DFT results

According to r2SCAN, Mg5Ag4Zn2 in #2 has a formation energy of -0.1 eV/atom. According to r2SCAN+SOC, ZrTiPd2Sn2 in Pm has a r²SCAN bandgap including SOC of 0.52 eV. According to r2SCAN, Ca2Au2Al in #12 has an imaginary part of the interband dielectric function at 3 eV of 5.7 and an imaginary part of the interband dielectric function at 5 eV of 5.0. According to r2SCAN+rVV10, KNa2TlCl4 in P2/m has an avg. Bader charge (K) of 0.85 e, an avg. Bader charge (Na) of 0.88 e, an avg. Bader charge (Tl) of 0.70 e and an avg. Bader charge (Cl) of -0.83 e. According to r2SCAN+rVV10, CsTlHgBr6 in #149 has an electron effective mass for density of states calculations of 0.93 m₀, an effective conduction band density of states (300 K) of 2.3e+19 cm^-3, an energy difference between the first and second conduction bands of 1.10 eV, a hole effective mass mp* of 6.8 m₀, a mh* (DOS) of 11 m₀ and a VB effective density of states at 300 K of 9.5e+20 cm^-3. At the r2SCAN level, TaPdP2 in #62 shows an electronic DOS at the Fermi energy of 0.26 per eV per atom. At the r2SCAN+U level, CsBe2TiF8 in P-1 shows an average volume of cesium atoms by Bader partitioning of 37.3 Å3, an average volume of beryllium atoms by Bader partitioning of 1.3 Å3, an average volume of titanium atoms by Bader partitioning of 8.0 Å3 and an average volume of fluorine atoms by Bader partitioning of 16.1 Å3. According to r2SCAN, Li3AlGeO5 in #33 has an average volume of lithium atoms by Bader partitioning of 3.0 Å3, an average volume of aluminum atoms by Bader partitioning of 3.5 Å3, an average volume of germanium atoms by Bader partitioning of 7.8 Å3 and an average volume of oxygen atoms by Bader partitioning of 16.6 Å3. According to r2SCAN, Y5In2O2 in #74 has an electronic DOS at the Fermi energy of 0.44 per eV per atom. According to r2SCAN, Ca6Au5Ga in #71 (remark: metallic, and in good metals electrons carry most of the heat) has a B/G ratio of 2.29, a longitudinal elastic wave velocity (vl) of 3.35 km s⁻¹, a speed of sound (transverse waves) of 1.76 km s⁻¹, an average sound velocity of 1.97 km s⁻¹, a Debye temperature θD of 204 K and a κL,min of 0.46 W/mK. At the r2SCAN level, Zr3Cu4Si6 in #139 shows a formation energy of -0.5 eV/atom. At the r2SCAN level, LaPtGa6 in P4/mmm shows an imaginary part of the interband dielectric function at 3 eV of 21 and an imaginary part of the interband dielectric function at 5 eV of 7.0. According to r2SCAN+rVV10, Ag2SBr2 in #12 has a formation energy of -0.3 eV/atom. According to r2SCAN, the Mössbauer hyperfine parameters of 99Ru in MnRuIrGe in #216 has a (Vxx − Vyy)/Vzz at the Ru site of 0.00. At the r2SCAN level, AgCu2PS4 in #31 shows a B/G ratio of 2.77, a longitudinal elastic wave velocity (vl) of 5.09 km s⁻¹, a speed of sound (transverse waves) of 2.51 km s⁻¹, an average sound velocity of 2.82 km s⁻¹, a Debye temperature θD of 317 K and a κL,min of 0.80 W/mK. According to r2SCAN, Sr4Au5Ge2 in #10 has a Fermi-level DOS projected onto Sr 4d orbitals (per eV per Sr atom) of 0.39, a Fermi-level DOS projected onto Au 5d orbitals (per eV per Au atom) of 0.062, a Fermi-level DOS projected onto Ge 4s orbitals (per eV per Ge atom) of 0.022 and a Fermi-level DOS projected onto Ge 4p orbitals (per eV per Ge atom) of 0.51. At the r2SCAN+U+rVV10 level, Tl3Co2Br8 in #2 shows a net spin moment of 0.4 μ_B/atom. At the r2SCAN+rVV10 level, Tl3ThSb3Se8 in R-3m shows an average volume per atom of 30 Å³ per atom. According to r2SCAN, RuIrB2 in P-6m2 has a resistivity–mean free path product along the worst axis of 28.0 ×10⁻¹⁶ Ω m². At the r2SCAN level, YAg3Se3 in #162 shows an E above hull of 29 meV atom⁻¹, an atomisation energy per atom of 3.75 eV/atom and a crystal density of 6.50 g cm⁻³. At the r2SCAN level, Y3RuIr2 in P-3m1 shows an occupation n_4d per Y atom of 2.1, a centroid of the occupied Y 4d PDOS (EF = 0) of -2.38 eV, an occupation n_4d per Ru atom of 7.5, a centroid of the occupied Ru 4d PDOS (EF = 0) of -1.54 eV, an occupation n_5d per Ir atom of 8.1 and a centroid of the occupied Ir 5d PDOS (EF = 0) of -2.40 eV. According to r2SCAN, MgAgGa2 in #139 has a resistivity–mean free path product along the worst axis of 12.9 ×10⁻¹⁶ Ω m². According to r2SCAN+rVV10, K2BaSiTe4 in I-42m has a dNN(Si–Te) of 2.55 Å, a dNN(K–Te) of 3.39 Å and a dNN(Ba–Te) of 3.40 Å. At the r2SCAN+rVV10 level, RhIrBr6 in C2 shows a mh* (DOS) of 2.0 m₀, a VB effective density of states at 300 K of 7.1e+19 cm^-3 and a splitting of the top two valence bands of 0.18 eV. According to r2SCAN+rVV10, K2SeBr2Cl4 in #139 has an electron band mass of 0.45 m₀. At the r2SCAN level, ordered PdIn0.5Ga0.5 in #4 shows an In-site Vzz of -8.73 ×10²¹ V/m², a (Vxx − Vyy)/Vzz at the In site of 0.23, a magnitude of CQ(In) of 163 MHz, a max. NQR freq. (In) of 27.0 MHz, a Ga-site Vzz of -6.86 ×10²¹ V/m² and a (Vxx − Vyy)/Vzz at the Ga site of 0.09. At the r2SCAN level, CaAgInF6 in #102 shows an occupation n_2p per F atom of 5.7 and a F 2p-band center vs. VBM (occupied states) of -3.95 eV. At the r2SCAN level, Zr4SnC2P in P-6m2 shows a Fermi-level DOS projected onto Zr 4d orbitals (per eV per Zr atom) of 0.45, a Fermi-level DOS projected onto Sn 5s orbitals (per eV per Sn atom) of 0.009, a Fermi-level DOS projected onto Sn 5p orbitals (per eV per Sn atom) of 0.087, a Fermi-level DOS projected onto C 2p orbitals (per eV per C atom) of 0.032 and a Fermi-level DOS projected onto P 3p orbitals (per eV per P atom) of 0.054. At the r2SCAN+rVV10 level, Ba13Sn8Si6P22 in #121 shows an occupation n_5p per Ba atom of 6.0, a Ba 5p-band center vs. VBM (occupied states) of -13.39 eV, an occupation n_5s per Sn atom of 1.6, a Sn 5s-band center vs. VBM (occupied states) of -6.38 eV, an occupation n_5p per Sn atom of 2.4 and an occupation n_3p per Si atom of 2.5. According to r2SCAN+rVV10, Sr2CaScSe4 in P2/m has an occupation n_3d per Sc atom of 1.8, a centroid of the occupied Sc 3d PDOS (EF = 0) of -3.16 eV, an occupation n_4p per Se atom of 5.2 and a centroid of the occupied Se 4p PDOS (EF = 0) of -4.29 eV. According to r2SCAN+rVV10, RaPb2O2Te in #11 has an average volume of radium atoms by Bader partitioning of 29.9 Å3, an average volume of lead atoms by Bader partitioning of 27.9 Å3, an average volume of oxygen atoms by Bader partitioning of 15.6 Å3 and an average volume of tellurium atoms by Bader partitioning of 46.8 Å3. At the r2SCAN level, Hf3VRu4 in #123 shows a formation energy of -0.7 eV/atom.